Calculated properties

* rock-salt SrO in Fm-3m, (001) surface, 7.7 Å film: PBEsol E_surf 0.58 J/m²
* TiC in P63/mmc, #194, (0001) facet, slab thickness = 17.2 Å: PET-OMAD-S (machine-learned potential) E_surf 1.92 J/m²; vs measured: TiC (Fm-3m): mean surface energy = 1.19 J/m² (polycrystal)
* Mn2RuGe in Ama2, (100) surface, 6.1 Å film: RPBE (remark: doubtful: it includes the strain energy of another functional's geometry) E_surf 1.58 J/m²
* Nb2CN in P3m1, #156, (11-20) facet, slab thickness = 4.9 Å: PW91 (remark: doubtful: it includes the strain energy of another functional's geometry) E_surf 1.37 J/m²
* WMo in Cmme, (010) surface, 6.7 Å film: EAM (force field) E_surf 2.36 J/m²
* rutile (TiO2), (001) facet, slab thickness = 11.7 Å: r²SCAN E_surf 1.41 J/m²; vs measured: TiO2 (rutile, P42/mnm): mean surface energy = 2.2 J/m² (calorimetry)
* HfPtSi in Pnma, #62, (010) facet, slab thickness = 3.9 Å: PBEsol E_surf 2.31 J/m²
* 2H-GaAs, (10-10) facet, slab thickness = 10.4 Å: PBE (remark: doubtful: it includes the strain energy of another functional's geometry) E_surf 0.49 J/m²; vs measured: GaAs (zinc-blende, F-43m): surface energy = 0.86 J/m² ((110) face)
* YTh3 in Pm-3m, #221, (111) facet, slab thickness = 11.5 Å: MACE-MPA-0 (machine-learned potential) E_surf 0.92 J/m²
* γ-Ni, (111) facet, slab thickness = 10.0 Å: MACE-MPA-0 (machine-learned potential) E_surf 2.61 J/m²; vs measured: Ni (Fm-3m): mean surface energy = 1.9 J/m² (at high temperature, weighted wire creep)
* CoFe in R-3m, (11-20) surface, 8.7 Å film: PBEsol E_surf 2.76 J/m²
* B2 BeCo, (110) facet, slab thickness = 5.5 Å: MACE-MPA-0 (machine-learned potential) E_surf 2.80 J/m²
* MgCdSe2 in P3m1, #156, (11-20) facet, slab thickness = 4.3 Å: PET-OMAD-S (machine-learned potential) E_surf 0.34 J/m²
* Ni2PI in Pmn21, #31, (100) facet, slab thickness = 7.0 Å: PBE E_surf 0.08 J/m²
* CdZnSSe in P3m1, #156, (11-20) facet, slab thickness = 6.1 Å: PBEsol E_surf 0.40 J/m²
* InGaTe2 in R-3m, (11-20) surface, 6.3 Å film: PET-MAD-S 1.6 (machine-learned potential) E_surf 0.33 J/m²
* fcc Al, (111) facet, slab thickness = 6.9 Å: PET-OMAD-S (machine-learned potential) E_surf 0.95 J/m²; vs measured: Al (fcc, Fm-3m): mean surface energy = 1.14 J/m²
* alpha-Fe, (001) facet, slab thickness = 11.3 Å: RPBE (remark: doubtful: it includes the strain energy of another functional's geometry) E_surf 2.34 J/m²; vs measured: Fe (Im-3m): mean surface energy = 1.95 J/m² (in ultra high vacuum or helium)
* Mg3O2Se in P-3m1, #164, (11-20) facet, slab thickness = 8.3 Å: PBE E_surf 0.54 J/m²
* MnP-type PdGe in Pnma, #62, (010) facet, slab thickness = 3.6 Å: PBEsol E_surf 1.15 J/m²
* In2AsSb in Cm, #8, (010) facet, slab thickness = 5.7 Å: PET-OMat-S (machine-learned potential) E_surf 0.19 J/m²
* RhCo in C2/m, (001) surface, 3.9 Å film: PBEsol E_surf 2.61 J/m²
* Cu3Ti-type Cu3Sn, (100) facet, slab thickness = 8.5 Å: PBEsol E_surf 1.09 J/m²
* CsCl-type RuAl, (110) facet, slab thickness = 10.5 Å: r²SCAN (remark: doubtful: it includes the strain energy of another functional's geometry) E_surf 2.43 J/m²